Simulation summary

At the r²SCAN+rVV10 level, a vacuum-separated HfO2 (-111) slab containing 6 cation layers and constructed from the monoclinic structure (space group P21/c) (bare, doped with 1 N for O and 1 F for O per 44 Å² cell, dopants in the outermost cation layer) (remark: not checked against measurements) shows a mean number of cations bound to N of 4, a mean bond length of N of 2.110 Å, a mean Bader charge of N of -1.69 e, a mean number of cations bound to F of 2, a mean bond length of F of 2.160 Å and a mean Bader charge of F of -0.77 e.